DFT results

Task: estimate the PBE0-D3(BJ)//ωB97X-D3(BJ) result for the insertion channel of the gas-phase GeH2 + SiF4 reaction leading to GeH2FSiF3.
Answer: enthalpy of reaction at 298 K -78.4 kJ/mol

Task: estimate the HSE06 ΔSCF on r2SCAN+rVV10 geometries result for an O atom (bonded to C and Al, and to Si of the surface) of intact adsorbed AlMe2(OiPr) on fully dehydroxylated α-quartz SiO2(0001) face with surface siloxane bridges (coverage 0.70 per nm²) (remark: not checked against measurements).
Answer: O 1s core-electron binding energy shift (ΔCEBE) from O bonded to both C and Al in an isolated (CH3)2AlOCH(CH3)2 molecule 1.20 eV

Q: What does HSE06 on r2SCAN geometries give for an In atom (with a share of the trapped electrons; neighbours O at 2.06, 2.14, 2.15, 2.24 and 2.28 Å; nearest metal In at 3.04 Å; 2.02 Å from the defect) at an O vacancy (charge 0; the missing O was bonded to 4 In; nearest metals In at 1.9 Å, In at 2.0 Å, In at 2.4 Å, In at 2.5 Å and In at 3.6 Å) in amorphous In2O3 (a-In2O3) (remark: such values missed their lab check, which had only other elements; a learned potential made the glass; it may ionize in a larger cell)?
A: The C_Q (e²qQ/h) of ¹¹⁵In is -181 MHz and the quadrupolar asymmetry is 0.51.

Q: What does r2SCAN+rVV10 give for the etch step (*Ge)SiI3 + H(g) → *Ge• + SiHI3(g) (H• breaking the last Si-Ge back bond, from the Si side) on slab of Ge(111) whose top-layer atoms are each capped with one H (1.25 nm² cell) (remark: its k-points omit Γ, so the gap may be too wide)?
A: The E_LUMO of the reacted slab (E_vac = 0, any gas product removed) is -4.14 eV.

Q: What does r2SCAN+rVV10 give for a wurtzite Zn0.67Mg0.33O(0001) film sandwiched between Si-terminated NiSi2(111) electrodes under short-circuit conditions (8 cation planes thick, ordered alloy with zigzag chains of the rarer cation, fluorite-type NiSi2 strained to fit the film, abrupt single-domain model, at the interface that the polarization points away from) (remark: not checked against measurements)?
A: The d_int (last cation plane of the film to first plane of the electrode) is 2.39 angstrom, the intralayer buckling of the electrode's 1st layer is 0.15 angstrom, the Q_Bader/A of the electrode's nearer half is 4.49 e/nm², the average Bader charge per O atom in the film's outermost O layer is -1.51 e and the largest outward offset of the film's O from its terminal cation layer is 0.74 angstrom.

Q: What does DD-RSH-CAM give for P_Al in monoclinic ordered In0.125Al0.875N in Cm, No. 8 (an ordered alloy, on the 2a site with 4 N neighbours at a mean 1.91 Å)?
A: The d_min(P–N), q = -2 is 1.85 angstrom and the displacement of P from the lattice site in charge state -2 is 0.66 angstrom.

Q: What does PBEsol on r2SCAN geometries give for substitutional Ag on the Ir site in amorphous Ir45Ta55 (mean over sites) (remark: not checked against measurements; a learned potential made the glass; only 2 sites gave a value; sites were chosen for an easy hop of the host's atom)?
A: The vacancy binding energy, Eb, with a neighbouring Ir vacancy (positive if attractive) is 0.01 eV and the vacancy exchange barrier with a neighboring Ir vacancy is 0.79 eV.

Task: estimate the RPBE//r2SCAN+rVV10 result for the ligand transfer O* + MoF6 → O-MoF5* + F*, which hands F to a top Hf atom (originally bonded to 6 O) on bare monoclinic HfO2(-111) (1.31 nm² cell) (remark: not checked against measurements; a halogen has also taken the site of a surface O).
Answer: product energy relative to the isolated reactants, at the most favourable site found -2.15 eV

Task: estimate the ωB97X-D3(BJ) result for gaseous Ni(NH2)2.
Answer: molecular dipole moment 0.00 D

Task: estimate the r²SCAN result for the V_Ga-O_N complex in GaN (gallium nitride) (net spin 1 μB at charge -1 and 0 μB at charge -2) (remark: such values missed their lab check).
Answer: relaxation energy in charge state -1, from the equilibrium geometry of charge state -2 0.33 eV, dimensionless Huang–Rhys coupling constant S for the defect relaxing in charge state -1 from its charge -2 geometry 7.4, ħΩ (charge -1, -1/-2 configuration coordinate) 32 meV, relaxation energy in charge state -2, from the equilibrium geometry of charge state -1 0.51 eV, dimensionless Huang–Rhys coupling constant S for the defect relaxing in charge state -2 from its charge -1 geometry 11 and ħΩ (charge -2, -1/-2 configuration coordinate) 39 meV

Q: What does r2SCAN on HSE06 geometries give for the V_N-Be_B complex in cubic BN (boron nitride) in F-43m, No. 216 (charge +1, spin 1/2, about C3v symmetry, nucleus: B with 4 N at 1.55 to 1.57 Å, 2.57 Å from the atom with the most spin, mean of 3 alike, the lower in isotropic coupling's size of 2 such) (remark: in a test radical the isotropic part was over 25% off the all-electron value)?
A: The ¹¹B Fermi contact term A_iso is 3.01 MHz and the axial part b of the boron-11 hyperfine tensor (where A∥ = a + 2b) is 0.75 MHz.

Task: estimate the rev-vdW-DF2 result for SiH3N(CH3)2(ads) → SiH2N(CH3)2(ads) + H(ads) on Ti5Si3(0001) with mixed Si/Ti termination (remark: not checked against measurements; the program warned about an electronic state).
Answer: ΔrE for separately adsorbed species -1.21 eV

Q: What does harmonic transition-state theory on optB88-vdW//rev-vdW-DF2 give for the reaction CH3N(C)CH2CH(CH3)O* → CH3N(C)CH2C(CH3)O* + H* on Ni(111) (remark: the same calculation in rev-vdW-DF2 missed its lab check on barriers)?
A: The log10(kf/s⁻¹) at 200 °C is 3.3, the log10(kf/s⁻¹) at 300 °C is 5.2, the log10(kf/s⁻¹) at 400 °C is 6.5 and the log10 of the reverse rate constant in s⁻¹ at 300 °C, per site at unit coverages is 7.3.

Q: What does RPBE//rev-vdW-DF2 give for CH3 adsorbed on Si-terminated tetragonal MoSi2(112) precovered with 3.6 (Cp) per nm² (1.65 nm² cell) (remark: the same calculation in rev-vdW-DF2 missed its lab check on clean surfaces; the search may have missed a lower arrangement of the layer; the clean surface's cell may differ in width)?
A: The adsorption energy relative to that on the clean surface (positive = destabilized) is 0.82 eV.

Q: What does r²SCAN give for Hg_Mg in MgO (magnesium oxide) (net spin 2 μB at charge +2 and 1 μB at charge +1) (remark: one charge would lose its carrier to a band; such energies were too low in their lab check)?
A: The photon energy of vertical emission on electron capture at charge +2, if radiative is 4.85 eV and the optical ionization energy (vertical) for hole detrapping from charge +2 is 0.84 eV.

Task: estimate the RPBE result for Cu diffusion along the Σ3(111)[1-10] symmetric tilt GB in fcc Ir (remark: the same calculation in r2SCAN missed its lab check).
Answer: Em of the substitutional Cu–Ir vacancy pair along [1-10] 1.93 eV and Em of the substitutional Cu–Ir vacancy pair along [11-2] 1.93 eV

Task: estimate the RPBE on r2SCAN+rVV10 geometries result for a shorted MIM capacitor with a wurtzite AlN(0001) dielectric and Pt(111) electrodes (8 cation planes thick, fcc Pt strained to fit the film, abrupt single-domain model, with 1/3 N removed and 1/3 O added for each outermost cation at its top interface, at the bottom electrode) (remark: the same calculation in r2SCAN+rVV10 missed its lab check; an electrode reconstructed; includes any change in the interface's bonding).
Answer: ΔΦB for electrons (P away from electrode − P toward electrode) -0.02 eV

Q: What does PW6B95-D3(BJ)//ωB97X-D3(BJ) give for the product complex of the gas-phase silylation Al(CH3)3 + Si2Cl6 → Al(SiCl3)(CH3)2 + SiCl3CH3 (singlet) (remark: not checked against measurements)?
A: The 298 K enthalpy referenced to the isolated reactants is -79.5 kJ/mol.

Task: estimate the LAK with a full core hole on r2SCAN geometries result for an O atom (neighbours Zn at 2.03 Å (which has 4 O), In at 2.08 Å (5 O), Zn at 2.09 Å (5 O), In at 2.20 Å (6 O)) in amorphous oxide with a metal composition of In:Ga:Zn = 1:3:6 (defect-free, quenched sample 5, 1 eV broadening, energy scale calibrated to ZnO's measured peak) (remark: such values missed their lab check; a learned potential made the glass).
Answer: O K-edge XANES onset energy at σ = 0.25 Mb 531.47 eV, O K-edge absorption centroid position in the 528–548 eV window 538.30 eV, X-ray absorption peak energy Ep (O K edge, 1st of 2 peaks) 533.9 eV and O K-edge XAS peak position (peak 2 of 2) 538.6 eV

Task: estimate the rev-vdW-DF2 result for the surface reaction Co(CH2CHCH2)(ads) + H(ads) → Co(ads) + CH3CHCH2(ads) on Co/Si-terminated CoSi2(110) (remark: this method puts whole depositions too far uphill).
Answer: ΔrE for separately adsorbed species -0.83 eV

Task: estimate the rev-vdW-DF2//r2SCAN+rVV10 result for the etch step (*Si)2SiI2 + HI(g) → (*Si)SiI3 + *SiH (HI breaking the Si-Si back bond; once the site has reacted with 1 HI) on Si(111), with one H on each top Si atom (1.15 nm² cell) (remark: r2SCAN+rVV10 missed its lab check on barriers; a higher saddle may lie on the way; other bonds change too).
Answer: forward barrier from the adsorbed state 1.62 eV, relative TS energy (separated reactants = 0) 1.34 eV, backward barrier from a reaction intermediate 1.07 eV and effective barrier (largest energy rise from an earlier to a later state along the pathway) 1.62 eV

Task: estimate the RPBE ΔSCF on r2SCAN+rVV10 geometries result for a C atom (bonded to 3 H and C; one of 2 alike) of intact adsorbed Hf(MeCp)2Me(OMe) on bare (110)-oriented molybdenum surface (coverage 0.65 per nm²) (remark: its lab check passed, but had no case like this; partly dissociated, with a bond stretched by over 18%; at best metastable, as a reacted form is lower).
Answer: C 1s core-level binding energy relative to EF (calibrated against one experimental peak) 285.06 eV

Task: estimate the r2SCAN with half a core hole result for an O atom (neighbours Zn at 1.97 Å (which has 4 O), Zn at 1.97 Å (5 O), In at 2.16 Å (5 O), In at 2.21 Å (5 O); 3.61 Å from the defect) at an O vacancy (charge +2; the missing O was bonded to 2 In and 2 Zn; nearest metals Zn at 2.1 Å, Zn at 2.3 Å, In at 2.4 Å, In at 2.4 Å and Zn at 2.8 Å) in amorphous In-Zn oxide (In:Zn = 1:2) (1 eV broadening, energy scale calibrated to ZnO's measured peak) (remark: not checked against measurements; a learned potential made the glass; includes a lasting rearrangement of the glass).
Answer: σ_peak (O K-edge absorption, 1st of 2 peaks) 1.13 Mb and O K-edge absorption cross section at the 2nd of 2 peaks 1.00 Mb

Task: estimate the r²SCAN result for the recoil ejection of Cl from the surface of Si0.5Ge0.5(100)-(2×1), with one H on each dimer atom, then modified (added HCl: 2.4 per nm²) (kick along the outward normal to the Cl atom, which has 1 Cl-Si bond to the surface and is outermost, 1.22 nm² cell at 0 K).
Answer: initial length of the Cl–Si bond to the surface 2.04 angstrom and net atomic charge from Bader analysis of the Cl atom about to be kicked -0.74 e